Ga5As3Sb2 (Imm2) | HISS+SOC | computed Eg: 0.9 eV [measured: GaAs0.6Sb0.4 (alloy, F-43m): band gap 0.95 eV (298 K, E0 transition; flash-evaporated films and bulk samples, optical measurement)]